Simulation summary

SrPtIn6 [P4/mmm], (001) surface, ending in Sr over In and, on the other side, ending in In over 2 In; r2SCAN meta-GGA; surface energy γ̄ (mean of top and bottom surfaces) 0.67 J/m²; half the trace of the mean surface stress tensor (tensile positive) 0.9 N/m
Sr₄Mg₃Ag [P4/mmm, #123], (001) slab, outermost layer Sr, subsurface Ag and, on the other side, outermost layer Mg, subsurface Sr, Mg, Sr and Mg; r2SCAN meta-GGA; surface energy γ̄ (mean of top and bottom surfaces) 0.62 J/m²; half the trace of the mean surface stress tensor (tensile positive) 0.6 N/m
Ti2AlN [R3m], (0001) surface, ending in Al over Ti and N and, on the other side, ending in Ti over N; r2SCAN meta-GGA; surface energy γ̄ (mean of top and bottom surfaces) 2.37 J/m²; half the trace of the mean surface stress tensor (tensile positive) 1.7 N/m
Eu₃Al₂As₄ [C2/c, #15], (001) slab, outermost layer Eu, subsurface Al and, on the other side, outermost layer Al, subsurface As; r²SCAN+rVV10; surface energy γ̄ (mean of top and bottom surfaces) 0.83 J/m²; half the trace of the mean surface stress tensor (tensile positive) 0.7 N/m
Ta₄Zn₃ [P6/mmm, #191], (10-10) slab, outermost layer Ta, subsurface 2 Zn and, on the other side, outermost layer Ta₂Zn, subsurface Ta; r2SCAN meta-GGA; surface energy γ̄ (mean of top and bottom surfaces) 2.59 J/m²; half the trace of the mean surface stress tensor (tensile positive) 1.6 N/m
Y₂RhSi₃ [P6₃/mmc, #194], (0001) slab, outermost layer a half-occupied layer of Y, subsurface Rh; r2SCAN meta-GGA; surface energy γ̄ (mean of top and bottom surfaces) 1.84 J/m²; half the trace of the mean surface stress tensor (tensile positive) -0.2 N/m
orthorhombic perovskite CsCaI₃, (010) slab, outermost layer CsI, subsurface I and, on the other side, outermost layer I, subsurface Ca; r²SCAN+rVV10; surface energy γ̄ (mean of top and bottom surfaces) 0.24 J/m²; half the trace of the mean surface stress tensor (tensile positive) 0.3 N/m
MgIn₂Sn [P4mm, #99], (100) slab, outermost layer MgIn, subsurface InSn and, on the other side, outermost layer InSn, subsurface MgIn; r2SCAN meta-GGA; surface energy γ̄ (mean of top and bottom surfaces) 0.49 J/m²; half the trace of the mean surface stress tensor (tensile positive) 0.5 N/m
SmRhIn [P-62m, #189], (0001) slab, outermost layer Sm₃Rh, subsurface Rh₂In₃ and, on the other side, outermost layer Rh₂In₃, subsurface Sm₃Rh; r2SCAN meta-GGA; surface energy γ̄ (mean of top and bottom surfaces) 1.32 J/m²; half the trace of the mean surface stress tensor (tensile positive) 0.9 N/m
Ag₂Ga₂Te₃Se [C2, #5], (11-1) slab, outermost layer Te, subsurface AgGa and, on the other side, outermost layer AgTe, subsurface GaTe; r²SCAN+rVV10; surface energy γ̄ (mean of top and bottom surfaces) 0.41 J/m²; half the trace of the mean surface stress tensor (tensile positive) 0.7 N/m
Sc3Mg2 [P4/mmm], (001) surface, ending in Mg over Sc, Mg, Sc, Mg, Sc and Mg and, on the other side, ending in Sc over Sc and Sc; r2SCAN meta-GGA; surface energy γ̄ (mean of top and bottom surfaces) 1.02 J/m²; half the trace of the mean surface stress tensor (tensile positive) 1.6 N/m
Y4ScRh5 [P4/mmm], (001) surface, ending in half a plane of Y over Rh, Y, Rh, Y, Rh and Y and, on the other side, ending in half a plane of Y over Rh and Sc; r2SCAN meta-GGA; surface energy γ̄ (mean of top and bottom surfaces) 1.77 J/m²; half the trace of the mean surface stress tensor (tensile positive) 3.7 N/m
NiAuIn2 [P-3m1], (10-11) surface, ending in In over Au and, on the other side, ending in Ni over In; r2SCAN meta-GGA; surface energy γ̄ (mean of top and bottom surfaces) 1.07 J/m²; half the trace of the mean surface stress tensor (tensile positive) 0.4 N/m
Zr₂PdSb₃ [P-4m2, #115], (100) slab, outermost layer ZrSb₂, subsurface ZrPdSb and, on the other side, outermost layer ZrPdSb, subsurface ZrSb₂; r2SCAN meta-GGA; surface energy γ̄ (mean of top and bottom surfaces) 1.30 J/m²; half the trace of the mean surface stress tensor (tensile positive) 0.6 N/m
CoIrP [F-43m, #216], (111) slab, outermost layer Ir, subsurface P and, on the other side, outermost layer Co, subsurface P; r2SCAN meta-GGA; surface energy γ̄ (mean of top and bottom surfaces) 2.03 J/m²; half the trace of the mean surface stress tensor (tensile positive) 2.0 N/m
SrLaPt₂ [Amm2, #38], (001) slab, outermost layer La, subsurface Pt and, on the other side, outermost layer Sr, subsurface Pt; r2SCAN meta-GGA; surface energy γ̄ (mean of top and bottom surfaces) 0.61 J/m²; half the trace of the mean surface stress tensor (tensile positive) 1.2 N/m
Ca₅V₃O₁₂(O₂) [P6₃/m, #176], (10-11) slab, outermost layer O (out of 4 O), subsurface a half-occupied layer of Ca, a half-occupied layer of O and CaVO and, on the other side, outermost layer a half-occupied layer of O, subsurface a half-occupied layer of Ca, 3 O (out of 4 O) and CaVO; r2SCAN meta-GGA; surface energy γ̄ (mean of top and bottom surfaces) 0.73 J/m²; half the trace of the mean surface stress tensor (tensile positive) 0.6 N/m
Y8SiAs4S3 [R-3m], (10-11) surface, ending in half a plane of Y over SiAs2S and, on the other side, ending in half a plane of Y over As2S2; r2SCAN meta-GGA; surface energy γ̄ (mean of top and bottom surfaces) 1.69 J/m²; half the trace of the mean surface stress tensor (tensile positive) -0.4 N/m
spinel NiCo₂S₄, (100) slab, outermost layer a half-occupied layer of Ni, subsurface 2 S; r2SCAN meta-GGA; surface energy γ̄ (mean of top and bottom surfaces) 0.92 J/m²; half the trace of the mean surface stress tensor (tensile positive) 0.1 N/m
Bi₃PdO₇ [C222₁, #20], (111) slab, outermost layer O, subsurface Pd and, on the other side, outermost layer O, subsurface O and Bi; r2SCAN meta-GGA; surface energy γ̄ (mean of top and bottom surfaces) 0.65 J/m²; half the trace of the mean surface stress tensor (tensile positive) 0.1 N/m
Fe₁₀O₁₁ [P-1, #2], (001) slab, outermost layer O, subsurface Fe, O and Fe and, on the other side, outermost layer O, subsurface Fe, O, Fe, O, Fe and O; r²SCAN+U; surface energy γ̄ (mean of top and bottom surfaces) 0.94 J/m²; energy separation of unfilled surface states below the conduction-band bottom 0.33 eV; half the trace of the mean surface stress tensor (tensile positive) 0.8 N/m
Li(O₂)₄ [R-3m, #166], (02-21) slab, outermost layer O (out of 4 O), subsurface O (out of 4 O) and Li and, on the other side, outermost layer 3 O (out of 4 O), subsurface 3 O (out of 4 O) and Li; r2SCAN meta-GGA; surface energy γ̄ (mean of top and bottom surfaces) 0.28 J/m²; half the trace of the mean surface stress tensor (tensile positive) 0.1 N/m
Ca₂Pd₂Sb [C2/c, #15], (001) slab, outermost layer Sb, subsurface Ca and, on the other side, outermost layer Ca, subsurface Pd; r2SCAN meta-GGA; surface energy γ̄ (mean of top and bottom surfaces) 1.00 J/m²; half the trace of the mean surface stress tensor (tensile positive) 1.1 N/m
Cu₂FeSiSe₄ [I-42m, #121], (110) slab, outermost layer Se, subsurface 2 Cu and, on the other side, outermost layer FeSiSe₂, subsurface Se; r2SCAN meta-GGA; surface energy γ̄ (mean of top and bottom surfaces) 0.57 J/m²; energy of occupied surface states above the valence band maximum 0.16 eV; energy separation of unfilled surface states below the conduction-band bottom 0.29 eV; half the trace of the mean surface stress tensor (tensile positive) 0.4 N/m
Ba₃Fe₂PtO₉ [C2/m, #12], (100) slab, outermost layer Fe, subsurface Ba₂O₆; r2SCAN meta-GGA; surface energy γ̄ (mean of top and bottom surfaces) 1.07 J/m²; half the trace of the mean surface stress tensor (tensile positive) -1.3 N/m
Ag₂Te₃S [Cc, #9], (100) slab, outermost layer Ag, subsurface Ag₀.₅Te (out of AgTe) and Te₂S and, on the other side, outermost layer 0.5 Ag (out of AgTe), subsurface Te₂S; r²SCAN+rVV10; surface energy γ̄ (mean of top and bottom surfaces) 0.41 J/m²; half the trace of the mean surface stress tensor (tensile positive) 0.1 N/m
β-Li₂BeSiO₄, (011) slab, outermost layer a half-occupied layer of Li, subsurface LiO and, on the other side, outermost layer a half-occupied layer of Li, subsurface O; r2SCAN meta-GGA; surface energy γ̄ (mean of top and bottom surfaces) 1.00 J/m²; energy of occupied surface states above the valence band maximum 0.47 eV; energy separation of unfilled surface states below the conduction-band bottom 1.21 eV; half the trace of the mean surface stress tensor (tensile positive) -0.4 N/m
CaLa₃O₄Se₃ [Amm2, #38], (100) slab, outermost layer LaO, subsurface Se and, on the other side, outermost layer LaOSe, subsurface LaO; r2SCAN meta-GGA; surface energy γ̄ (mean of top and bottom surfaces) 0.67 J/m²; half the trace of the mean surface stress tensor (tensile positive) 0.8 N/m
Sr2Au4Ge3Si [P-4m2], (001) surface, ending in Sr over Au and, on the other side, ending in Ge over 2 Au; r2SCAN meta-GGA; surface energy γ̄ (mean of top and bottom surfaces) 1.10 J/m²; half the trace of the mean surface stress tensor (tensile positive) -0.3 N/m
ScTiFe₄ [F-43m, #216], (111) slab, outermost layer Sc, subsurface 3 Fe and, on the other side, outermost layer Fe, subsurface Ti; r2SCAN meta-GGA; surface energy γ̄ (mean of top and bottom surfaces) 2.53 J/m²; half the trace of the mean surface stress tensor (tensile positive) 2.3 N/m
BaPtSn₃ [I4mm, #107], (001) slab, outermost layer a half-occupied layer of Ba, subsurface Sn and, on the other side, outermost layer a half-occupied layer of Ba, subsurface Pt; r2SCAN meta-GGA; surface energy γ̄ (mean of top and bottom surfaces) 0.84 J/m²; half the trace of the mean surface stress tensor (tensile positive) -0.1 N/m
La₅Tl₃ [I4/mcm, #140], (110) slab, outermost layer La₂Tl₂, subsurface 2 La and, on the other side, outermost layer 2 La, subsurface Tl; r2SCAN meta-GGA; surface energy γ̄ (mean of top and bottom surfaces) 0.92 J/m²; half the trace of the mean surface stress tensor (tensile positive) 0.7 N/m